{"compound": "trigonal TlMgSbCl₆", "space_group": "P312, no. 149", "method": "rVV10+SOC", "remark": "doubtful: it relaxed to a cell whose proportions differ from the given one's by over 8%", "hole mass (harmonic mean over directions) [m_e]": 1.888, "shear modulus (Hill average) [GPa]": 6.44, "Young's modulus (Hill average) [GPa]": 17.53, "elastic constant C11 [GPa]": 40.59, "elastic constant C12 [GPa]": 27.54}